First-principles data

| Formula | Space group | Case | Theory | Remark | Result |
|---|---|---|---|---|---|
| wurtzite AlN co-doped with Li (4.17% of cation sites) and Si (8.33% of cation sites) | - | no applied stress, one quasirandom Al42Si4Li2N48 supercell, single-domain homogeneous reversal by way of the h-BN-type structure | r2SCAN+rVV10 | - | saddle-point volume per cation site 19.35 Å3; lattice parameter ratio c/a of the transition-state structure 1.289; calculated energy gap (at the transition state) 3.75 eV |
| pre-reaction complex of the gas-phase oxidative addition IrH(PF3)3 + CH3CH2I → IrH(C2H5)I(PF3)3 | - | multiplicity = 1 | ωB97X-D3(BJ) | - | interatomic distance R(C-I) for the bond cleaved during the reaction 2.13 Å; Mayer bond order (MBO) of the C–I bond cleaved during the reaction 0.99; separation of the iridium and carbon atoms between which the reaction forms a bond 3.76 Å; Mayer bond order (MBO) of the Ir–C bond created during the reaction 0.00; separation of the iridium and iodine atoms between which the reaction forms a bond 2.68 Å; Mayer bond order (MBO) of the Ir–I bond created during the reaction 0.46 |
| zinc-blende InP | F-43m | pair made of a missing indium atom and nitrogen on the phosphorus site (V_In–N_P), charge -3, C3v symmetry, atom: the defect's N, with 3 In as neighbours | r2SCAN meta-GGA | - | single-atom spring constant k_max along the stiffest direction with all other atoms clamped 16.3 eV/Å²; on-site force constant along the intermediate principal axis (all other atoms fixed) 16.2 eV/Å²; self-force constant along the softest principal axis with the rest of the lattice frozen 1.98 eV/Å² |
| hydrogen-terminated Ge(001)-2×1 surface | - | reaction SiH2Cl2(g) + H* → SiHCl2* + H2(g) (exchange with a surface group; the two bonds swap partners) at a surface Sn atom next to Ge, 2.56 nm² supercell | ωB97M-V//r2SCAN+rVV10 with a CCSD(T) cluster correction | not checked against measurements | adsorption energy before reaction (negative if bound) -0.33 eV; reaction energy after desorption of the gaseous product, relative to the separated reactants -0.43 eV; energy of reaction from isolated reactants to adsorbed products, before any product desorbs -0.51 eV; desorption energy of the volatile product 0.08 eV |
| α-Al2O3 | R-3c | Ta on Al's site, net spin 1 μB at charge +1 and 2 μB at charge 0 | HISS | such values missed their lab check | energy released on relaxing charge state +1 from the equilibrium geometry of charge state 0 to its own 1.22 eV; electron–phonon coupling strength (Huang–Rhys factor) in charge state +1, from the geometry of charge state 0 15; effective mode energy in charge state +1, one-dimensional +1/0 configuration coordinate 72 meV; energy released on relaxing charge state 0 from the equilibrium geometry of charge state +1 to its own 1.23 eV; electron–phonon coupling strength (Huang–Rhys factor) in charge state 0, from the geometry of charge state +1 16; effective mode energy in charge state 0, one-dimensional +1/0 configuration coordinate 68 meV |
| reaction Al(CH3CH(CH2)CH3)2(iPr-amd)* → Al(CH3CH(CH2)CH3)2* + iPr-amd* on Al/Cu-terminated η2-CuAl(001) (axes b < c < a) | - | iPr-amd: N,N'-diisopropylacetamidinate | RPBE//rev-vdW-DF2 | no saddle, as the path falls straight to the products; the reactant is unbound in this method, so this means little; the top lies below the separated reactants or products | top of the proposed energy profile, referenced to the adsorbed reactant -0.24 eV |
| Hf | P63/mmc | interstitial chlorine diffusion, along the fastest diffusion direction, in the (001) plane | RPBE + harmonic transition-state theory on rescaled r2SCAN geometries and vibrations | not checked against measurements | common logarithm of the diffusion constant in m² s⁻¹ at 100 °C -31.4; common logarithm of the diffusion constant in m² s⁻¹ at 400 °C -20.0; common logarithm of the diffusion constant in m² s⁻¹ at 800 °C -14.7; diffusion activation energy Q (from the slope of the Arrhenius plot at 400 °C) 1.90 eV; log₁₀[D₀/(m² s⁻¹)] at 400 °C -5.8 |
| the reaction Ti(CH3)2Cp2* + H* → Ti(CH3)Cp2* + CH4* on Si-terminated C49-TiSi2(021) (axes a < c < b) | - | - | harmonic transition-state theory on rev-vdW-DF2 | this method missed its lab check on barriers; the saddle is only one stage's, and another may be higher; the barrier may be far too high, as the path may not begin at the reactant's lowest pose; DFT didn't follow the whole path | 200 °C forward rate constant per site at unit coverages, log10(k/s⁻¹) -0.7; 300 °C forward rate constant per site at unit coverages, log10(k/s⁻¹) 1.9; 400 °C forward rate constant per site at unit coverages, log10(k/s⁻¹) 3.8; 300 °C reverse rate constant per site at unit coverages, log10(k/s⁻¹) -1.5 |
| reaction Ni(dmap)2* + O* → Ni(CH3N(CH3)CH2C(CH3)O)(dmap)* + OH* on Ni(111) | - | dmap: 1-dimethylamino-2-propoxide | harmonic transition-state theory on optB88-vdW//rev-vdW-DF2 | the same calculation in rev-vdW-DF2 missed its lab check on barriers | 300 °C reverse rate constant per site at unit coverages, log10(k/s⁻¹) 2.1 |
| HfZrO4 | P21 | rhodium on the zirconium site (Rh_Zr), ordered alloy | HSE06 hybrid DFT | - | FWHM at 300 K of the luminescence from hole capture by a centre of charge -2 0.74 eV |
| hmds⁻-forming DEA pathway of gaseous SiCl3(hmds), e⁻ + SiCl3(hmds) → SiCl3 + hmds⁻ | - | hmds: bis(trimethylsilyl)amido | B2GP-PLYP-D3(BJ)//ωB97X-D3(BJ) | not checked against measurements | 0 K thermochemical threshold energy 2.29 eV |
| non-defective Al–O bond near the amorphous Al2O3/1L-MoS2 interface | - | 2.1 Å into the amorphous Al2O3 from interface 1, total charge 0, reaction: Al-O + H2 → Al-H + H-O | RPBE + transition-state theory with a kT/h prefactor | one path at one site in one model; may include a change elsewhere in the stack; not checked against measurements | log10(kf/s⁻¹) with zero-point energy correction at 125 °C -8.0; log10(kf/s⁻¹) with zero-point energy correction at 400 °C 0.8 |
| gaseous ZnHBr | - | name: bromohydridozinc | binary-encounter-Bethe (BEB) theory on G0W0 levels//ωB97X-D3(BJ) | not checked against measurements | energy of the electron-impact ionisation cross-section maximum 68 eV |
| amorphous In-Ga-Zn oxide (In:Ga:Zn = 5:1:6) | - | O atom (bonded to 2 In and 2 Zn; 3.25 Å from the defect) at an O vacancy (charge +2; the missing O was bonded to 4 Zn; nearest metals Zn at 2.0 Å, Zn at 2.1 Å, Zn at 2.1 Å, Zn at 2.3 Å and Ga at 3.3 Å) | r2SCAN meta-GGA | such values missed their lab check; a learned potential made the glass | ¹⁷O C_Q 1.04 MHz; quadrupolar asymmetry 0.62 |
| HfO2 | Pca21 | Mg on Hf's site next to Si on Hf's site, charge -1, spin 1/2, about C1 symmetry, nucleus: Hf with 7 O at 2.09 to 2.22 Å, 3.58 Å from the atom with the most spin | HSE06 hybrid DFT | this charge is never the stable one; the electron may be partly the host's own | site spin magnetisation (Voronoi-cell integration) 0.000 electrons |
| bare (10-10) face of beta-Si3N4 | - | Cl atom (bonded to Hf; one of 2 alike) of intact adsorbed HfCl4, θ = 0.76 nm⁻² | PBEsol ΔSCF on r2SCAN+rVV10 geometries | its lab check passed, but had no case like this; partly dissociated, with a bond stretched by over 18%; at best metastable, as a reacted form is lower | Cl 2p3/2 BE (vs. E_vac of the adsorbate-free surface, one-point calibration to experiment) 205.11 eV |